DFT results

CuGeAsS in R3m, pair: As Ge / PET-MAD scaled to r²SCAN, in a cluster expansion on structures that the potential relaxed and DFT didn't (remark: or higher) / disordering temperature T_dis (DFT-scaled MLIP-CE): 4000 K / complete disordering temperature (MLIP-based cluster expansion, scaled to DFT): 4000 K
Mn3WS6 in R3 / r²SCAN / bulk modulus K: 59 GPa
Fe2CoB2 in P4/mbm / r²SCAN / D_calc: 7.36 g/cc / decomposition energy ΔE_d (compound minus competing phases): 27 meV/atom / crystal binding energy relative to isolated atoms: 5.52 eV atom⁻¹ / density of states at the Fermi level: 0.51 per eV per atom
TiRh3Zn2 in Cmmm / r²SCAN+rVV10 / ΔH_f: -0.74 eV atom⁻¹
LiAgGa2S4 in I-4 / r²SCAN / electronic contribution to the dielectric constant from r2SCAN: 5.37
W15FeB16 in C2 / r²SCAN / max. atomic moment: 2.56 Bohr magnetons / volume magnetization μ_0M: 0.00 T / unsigned degree of spin polarisation at E_F: 0.00 % / energy of the lowest non-ferromagnetic order relative to the ferromagnetic state: -24 meV per magnetic atom
Ag2PbHgSe2S2 in C2 / r²SCAN+rVV10 / bulk modulus K: 40 GPa
corundum (Al2O3) / TASK / theoretical TASK lowest direct band gap minus fundamental band gap: 0.00 eV
KNaSmNbO5 in P4/nmm / r²SCAN / bulk modulus K: 86 GPa
Ca3Ga2Si3O12 garnet / HSE06 (on a learned potential's structures, which DFT didn't relax again where its forces were small, with any size correction from that potential's own relaxations, and in HSE06's lattice) / HSE06 3D percolation barrier for interstitial H migration: 0.603 eV
HfIrSn in P-62m / r²SCAN / theoretical bandgap energy: 0.00 eV
ordered Cs0.75Na0.25O2 in I-42m / r²SCAN+rVV10 / atomic volume: 20.5 Å3/atom
Hf7TaO16 in P1 / r²SCAN (remark: the magnetic order is undecided) / net magnetization: 0.04 μB per atom
ZnGa3ON3 in P3m1 / r²SCAN+U, scaled to measurement / photoluminescence (PL) emission energy of divalent manganese from r2SCAN with a Hubbard U correction: 2.40 eV
La2Ta2O7Cl2 in C2/m / the study of doping limits (r²SCAN, against HSE06's band edges) / depth of the n-type pinning level below the bottom of the conduction band: -0.40 eV / p-type dopability limit above the valence band edge: 1.24 eV
SrCu in P63/mmc / rev-vdW-DF2 / sliding barrier ΔE_slide: 1.61 meV/Å^2 / interlayer slip barrier (harder-to-shear interface if there are two): 1.61 meV/Å^2
In5Sn2Bi5 in C2/m, (010) surface / RPBE / E_vac − E_F: 3.68 eV
Ga2Ti2O7 in P21/c, Sc_Ti / the study of a defect in HSE06 (with r²SCAN's lattice and size correction) / depth of the defect donor level from the conduction band edge (HSE06 hybrid functional): 3.52 eV / defect acceptor ionization energy E_A − E_V calculated with HSE06: 1.62 eV / deepest defect level from the nearest band edge (HSE06): 1.62 eV
LaCuTeS in P21/c, V_Cu× / r²SCAN / total magnetic moment difference (cell with one vacancy minus perfect cell): 0.00 Bohr magnetons
Sc4SbTe4 in C2/m / r²SCAN+rVV10 / D_calc: 5.42 g/cc / decomposition energy ΔE_d (compound minus competing phases): 6 meV/atom / crystal binding energy relative to isolated atoms: 4.65 eV atom⁻¹ / density of states at the Fermi level: 0.30 per eV per atom
ScB3O6 in Ibam / the study of doping limits (r²SCAN, against HSE06's band edges) / p-type dopability limit above the valence band edge: 1.23 eV / depth of the n-type pinning level below the bottom of the conduction band: 0.96 eV
Cu2BeGeTe4 in I-42m / HSE / theoretical smallest direct gap: 0.34 eV / theoretical band gap with SOC: 0.00 eV
Rh3Sn2 in P-3m1, (11-22) surface / r²SCAN / E_vac − E_F: 4.49 eV
WNiSi in Pnma / r²SCAN / atomic volume: 12.5 Å3/atom
Ta6Nb5 in C2/m / r²SCAN / theoretical bandgap energy: 0.00 eV
Rb2Ti4O9 in C2/m / HSE / theoretical smallest direct gap: 4.87 eV
KBa4Sb3O in I4/mcm, (100) surface plane / HSE06, as a correction to r²SCAN+rVV10 / ionisation energy calculated with HSE06: 2.71 eV / HSE06 electron affinity: 1.07 eV
Ti3Ge in I-4, (310) surface plane / LDA / γ_surf: 2.18 J m⁻²
HoCo2Ga3 in Cmcm / r²SCAN / bulk modulus K: 114 GPa
Hf10In3Sb3 in P-62m / r²SCAN / atomic volume: 21.7 Å3/atom
FeGa7Al24N32 in Cm, element: Fe / harmonic phonons (r²SCAN, with PBEsol+U's Born charges) / single-axis r.m.s. atomic displacement √⟨u²⟩ of Fe at T = 0 K (r2SCAN meta-GGA): 0.0371 angstrom / single-axis r.m.s. atomic displacement √⟨u²⟩ of Fe at T = 298 K (r2SCAN meta-GGA): 0.058 angstrom
BaPd2Zn3 in P6/mmm / r²SCAN+rVV10 / theoretical bandgap energy: 0.00 eV